Computed values

Task: estimate the r2SCAN result for weberite-type F7InMgNa2.
Answer: 5s orbital population per In atom (occupied states) 0.4, occupied In 5s band centre relative to the VBM -3.83 eV, 5p orbital population per In atom (occupied states) 0.5, occupied In 5p band centre relative to the VBM -2.26 eV, 2p orbital population per F atom (occupied states) 5.7 and occupied F 2p band centre relative to the VBM -1.16 eV